{"formula": "initially bare MgO(100) surface at HBr coverage of 11.4 nm⁻²", "case": "surface area of 1.41 nm² per cell", "xc": "r²SCAN+rVV10", "remark": "a rebuilt layer, which a real surface needn't reach; from a provisional projection", "ICOHP averaged over the bonds from added Br to its Mg neighbours (2 bonded, one or more over 0.6 Å higher than the Br) [eV]": -1.15, "average ICOBI(Br–Mg) (added Br bound to 2 Mg, one or more of which sit over 0.6 Å above it)": 0.16}